{"formula": "TiIrGa5", "sg": "P4/mmm", "xc": "r2SCAN", "bulk modulus B [GPa]": 123}
{"formula": "LiGaGeSiN4", "sg": "Pc", "xc": "r2SCAN", "density ρ [g/cm³]": 4.63, "cohesive energy [eV atom⁻¹]": 4.82}
{"formula": "K3AsTe3", "sg": "P213", "xc": "r2SCAN+rVV10", "V/N [A^3/atom]": 38}
{"formula": "SnSb2O6(OH)2", "sg": "C2/m", "xc": "r2SCAN+rVV10", "bulk modulus B [GPa]": 102}
{"formula": "β-Ga2O3", "sg": "C2/m", "xc": "r2SCAN", "weighted surface energy of the Wulff shape [J m⁻²]": 0.94, "Wulff area fraction of the main facet family [%]": 42, "flatness of the equilibrium crystal habit": 1.49, "elongation of the Wulff polyhedron": 1.29, "degree of sphericity of the equilibrium crystal habit": 0.82, "5 nm particle formation energy [eV atom⁻¹]": -1.997}
{"formula": "Ba3GeTe5", "sg": "I4/mcm", "xc": "HSE06", "calculated E_gap [eV]": 0.4}
{"formula": "ZnSiAs2", "sg": "P-4m2", "case": "(001) surface", "xc": "r2SCAN", "remark": "may be polar", "surface energy per unit area [J m⁻²]": 1.6}
{"formula": "Zn5Al18O32", "sg": "R3m", "case": "ion: Cu, by: interstitial, directions: 1", "xc": "HSE06 (on a learned potential's structures, which DFT didn't relax again where its forces were small, with any size correction from that potential's own relaxations, and in HSE06's lattice)", "remark": "here with no correction for the supercell's size", "HSE06 migration barrier of interstitial Cu along the lowest-energy path [eV]": 5.39}
{"formula": "pyrochlore Lu2Ge2O7", "sg": "Fd-3m", "xc": "HSE06", "calculated E_gap [eV]": 5.4}
{"formula": "scandium aluminate perovskite", "case": "gap: G0W0, wavelength: 193, thickness: 500", "xc": "an independent-particle absorption spectrum (r2SCAN, shifted to G0W0's gap)", "calculated blueshift of the optical absorption onset from the electronic band gap [eV]": 0.31, "optical constant n at 193 nm": 2.16, "refractive-index anisotropy at 193 nm": 0.080}
{"formula": "TiSi5O12", "sg": "C2", "case": "interstitial H atom", "xc": "derived from HSE06, and from the study of a defect (r2SCAN, against HSE06's band edges)", "H⁺ formation energy at the hydrogen donor level [eV]": 2.21}
{"formula": "Rb4AsBr3", "sg": "P21", "case": "(012) surface", "xc": "r2SCAN+rVV10", "surface energy per unit area [J m⁻²]": 0.2}
{"formula": "PbAl2S3", "sg": "P-3m1", "case": "compare: mixture", "xc": "BEEF-vdW", "DFT formation energy E_form (BEEF-vdW) [eV atom⁻¹]": -0.868, "Bayesian error estimate for the energy of formation (BEEF-vdW) [eV atom⁻¹]": 0.160, "ensemble error estimate for the energy with respect to the mixture of competing phases [meV atom⁻¹]": 19, "ensemble fraction with E < E(competing-phase mixture) [%]": 2}
{"formula": "Li2BiSbO6", "sg": "Pnn2", "xc": "HSE06", "calculated E_gap [eV]": 2.9}
{"formula": "BaLa6Al2ThN6", "sg": "Amm2", "xc": "r2SCAN", "remark": "the magnetic order is undecided", "magnetic moment per atom [μB per atom]": 0.1}
{"formula": "rock-salt SrSe", "sg": "Fm-3m", "xc": "r2SCAN+rVV10", "density ρ [g/cm³]": 4.55, "signed distance to the hull of all other phases (positive above) [meV atom⁻¹]": -511, "cohesive energy [eV atom⁻¹]": 4.71, "experiment": "density = 4.54 g/cm³, cohesive energy = 776 kJ/mol (heats of formation)"}